Simulation summary

1. M-phase (P21/c) Hf0.5Zr0.5O2 (001) film with 6 layers of metal ions and vacuum on both sides, 2×1 cell with Hf and Zr in alternating planes, unpassivated surfaces, 1 Be replacing Hf and 1 O vacancy per 53-Å² cell, dopants in the outer cation layer at the side with the lower vacuum level before doping: LDA on r2SCAN+rVV10 geometries (remark: the same calculation in r2SCAN+rVV10 missed its lab check) segregation energy of beryllium relative to the middle of the film, negative if favourable -2.006 eV per Be
2. a free-standing (100) film of 6 cation layers cut from polar orthorhombic (Pca21) ZrO2, polar axis c, 1×2 cell, bare, doped with 1 Be for Zr and 1 O vacancy per 51 Å² cell, dopants in the second cation layer: one-shot HSE06 on r2SCAN+rVV10 orbitals and geometries (remark: the same calculation in r2SCAN+rVV10 missed its lab check; the doped film is only metastable with the dopants in the middle; includes a rearrangement of a face with the dopants in the middle) segregation energy of beryllium relative to the middle of the film, negative if favourable -0.778 eV per Be
3. isolated slab with 6 metal-atom layers built from bulk ferroelectric Pca21 HfO2 in the (100) orientation, Be-doped in the outermost cation plane, 1 Hf replaced and 1 O removed per 1×2 cell of 51 Å², no adsorbates, polar axis c: PBEsol on r2SCAN+rVV10 geometries (remark: the same calculation in r2SCAN+rVV10 missed its lab check; the doped film is only metastable; the doped film is only metastable with the dopants in the middle; includes a rearrangement of a face with the dopants in the middle) segregation energy of beryllium relative to the middle of the film, negative if favourable -1.760 eV per Be